{"formula": "1st TS for Si-O cleavage with H2PO4⁻(aq) as the etching species and the Si(OSiH3)(OH)2-OH cluster standing in for SiO2", "case": "3 further explicit waters, etchant at 1 mol/L, associative path; at this point: Si-O forms", "xc": "ωB97M-V/SMD//B3LYP-D4", "Wiberg bond order between the central Si and the leaving O": 0.66, "partial charge on the central Si from IAO population analysis [e]": 1.89, "charge of the departing O atom in the intrinsic atomic orbital basis [e]": -0.94, "Wiberg bond index (WBI) for the incipient Si–O bond": 0.23}
{"formula": "the second transition state in the aqueous cleavage of the Si-O bond of Si(OH)2F-OSi(OH)3 (a cluster model of SiO2) by water", "case": "1 further explicit water, in pure water, associative path; at this point: 2 H transfers", "xc": "ωB97M-V/SMD//B3LYP-D4", "Wiberg bond order between the central Si and the leaving O": 0.52, "partial charge on the central Si from IAO population analysis [e]": 1.92, "charge of the departing O atom in the intrinsic atomic orbital basis [e]": -1.04}
{"formula": "SiO2 model cluster Si(OH)3-OSi(OH)3 at the first transition state of its silicon–oxygen bond cleavage by HF in aqueous medium", "case": "1 further explicit water, etchant at 1 mol/L, associative path; at this point: Si-F forms and H transfer", "xc": "ωB97M-V/SMD//B3LYP-D4", "Wiberg bond order between the central Si and the leaving O": 0.65, "partial charge on the central Si from IAO population analysis [e]": 1.91, "charge of the departing O atom in the intrinsic atomic orbital basis [e]": -1.03, "Wiberg bond index (WBI) for the incipient Si–F bond": 0.26}
{"formula": "fourth transition state in the aqueous cleavage of the Si-O bond of SiF3-OSn(OH)3 (a cluster model of a silicate of Sn) by water (helped by H3PO4)", "case": "3 further explicit waters, etchant at 1 mol/L, associative path; at this point: Si-O breaks", "xc": "ωB97M-V/SMD//B3LYP-D4", "Wiberg bond order between the central Si and the leaving O": 0.23, "partial charge on the central Si from IAO population analysis [e]": 2.05, "charge of the departing O atom in the intrinsic atomic orbital basis [e]": -0.83}
{"formula": "third transition state for cleavage of the Si-O bond of Si(OSiH3)(OH)F-OSiH3, a cluster model of SiO2, by H3PO4 in the presence of H3O⁺ in aqueous solution", "case": "3 further explicit waters, etchant at 1 mol/L, its parts already together, associative path; at this point: Si-O breaks", "xc": "ωB97M-V/SMD//B3LYP-D4", "Wiberg bond order between the central Si and the leaving O": 0.19, "partial charge on the central Si from IAO population analysis [e]": 1.97, "charge of the departing O atom in the intrinsic atomic orbital basis [e]": -0.86}
{"formula": "first transition state in the aqueous cleavage of the Si-O bond of SiF3-OGa(OH)2(H2O) (a cluster model of a silicate of Ga) by water (helped by H3PO4)", "case": "3 further explicit waters, etchant at 1 mol/L, associative path; at this point: Si-O forms", "xc": "ωB97M-V/SMD//B3LYP-D4", "Wiberg bond order between the central Si and the leaving O": 0.83, "partial charge on the central Si from IAO population analysis [e]": 2.05, "charge of the departing O atom in the intrinsic atomic orbital basis [e]": -1.01, "Wiberg bond index (WBI) for the incipient Si–O bond": 0.22}
{"formula": "third intermediate in the aqueous cleavage of the Si-O bond of Si(OH)F2-OH by water (helped by H3PO4)", "case": "3 further explicit waters, etchant at 1 mol/L, associative path; at this point: adduct", "xc": "ωB97M-V/SMD//B3LYP-D4", "Wiberg bond order between the central Si and the leaving O": 0.44, "partial charge on the central Si from IAO population analysis [e]": 1.99, "charge of the departing O atom in the intrinsic atomic orbital basis [e]": -0.72}
{"formula": "intermediate in the aqueous cleavage of the Si-O bond of Si(OH)3-OH by OH⁻", "case": "1 further explicit water, etchant at 1 mol/L, associative path; at this point: adduct", "xc": "ωB97M-V/SMD//B3LYP-D4", "Wiberg bond order between the central Si and the leaving O": 0.53, "partial charge on the central Si from IAO population analysis [e]": 1.86, "charge of the departing O atom in the intrinsic atomic orbital basis [e]": -0.92}
{"formula": "fourth intermediate in the aqueous cleavage of the Si-O bond of SiF3-OHf(OH)3 (a cluster model of a silicate of Hf) by HF", "case": "3 further explicit waters, etchant at 1 mol/L, associative path; at this point: adduct", "xc": "ωB97M-V/SMD//B3LYP-D4", "Wiberg bond order between the central Si and the leaving O": 0.45, "partial charge on the central Si from IAO population analysis [e]": 1.97, "charge of the departing O atom in the intrinsic atomic orbital basis [e]": -0.82}
{"formula": "intermediate in the aqueous cleavage of the Si-O bond of Si-OH at a corner of the cube Si8O12, whose other corners bear H (a cluster model of SiO2) by OH⁻", "case": "3 further explicit waters, etchant at 1 mol/L, associative path; at this point: adduct", "xc": "ωB97M-V/SMD//B3LYP-D4", "Wiberg bond order between the central Si and the leaving O": 0.69, "partial charge on the central Si from IAO population analysis [e]": 1.87, "charge of the departing O atom in the intrinsic atomic orbital basis [e]": -0.88}
{"formula": "third transition state in the aqueous cleavage of the Si-O bond of SiF3-OSi(OH)3 (a cluster model of SiO2) by acid hydrolysis with H3O⁺", "case": "4 further explicit waters, etchant at 1 mol/L, associative path; at this point: H transfer", "xc": "ωB97M-V/SMD//B3LYP-D4", "Wiberg bond order between the central Si and the leaving O": 0.44, "partial charge on the central Si from IAO population analysis [e]": 2.04, "charge of the departing O atom in the intrinsic atomic orbital basis [e]": -0.91}
{"formula": "the intermediate in the aqueous cleavage of the Si-O bond of Si(OSiH3)(OH)2-OSiH3 (a cluster model of SiO2) by water", "case": "no further explicit waters, etchant at 1 mol/L, associative path; at this point: adduct", "xc": "ωB97M-V/SMD//B3LYP-D4", "Wiberg bond order between the central Si and the leaving O": 0.59, "partial charge on the central Si from IAO population analysis [e]": 1.89, "charge of the departing O atom in the intrinsic atomic orbital basis [e]": -1.04}
{"formula": "aqueous Si(CF3)(OH)2-OSiH3", "case": "before any attack on the bond shown by the dash", "xc": "ωB97M-V/SMD//B3LYP-D4", "Wiberg bond order between the central Si and the leaving O": 0.76, "partial charge on the central Si from IAO population analysis [e]": 1.84, "charge of the departing O atom in the intrinsic atomic orbital basis [e]": -1.01, "energy of the highest occupied molecular orbital [eV]": -11.307, "ε_LUMO (orbital may be diffuse) [eV]": 0.701}
{"formula": "the intermediate in the aqueous cleavage of the Si-O bond of Si(OH)2F-OSi(OH)3 (a cluster model of SiO2) by HF2⁻", "case": "1 further explicit water, etchant at 1 mol/L, associative path; at this point: adduct", "xc": "ωB97M-V/SMD//B3LYP-D4", "Wiberg bond order between the central Si and the leaving O": 0.67, "partial charge on the central Si from IAO population analysis [e]": 1.96, "charge of the departing O atom in the intrinsic atomic orbital basis [e]": -1.03}